Simulation summary

- tetragonal Ag3Br3INa (P4/mmm): PBE0 (remark: doubtful: the cell and its end members may not have kept one structure) mixing energy relative to Na4Br3I and Ag4Br3I in the Pm-3m structure 7.290 meV atom⁻¹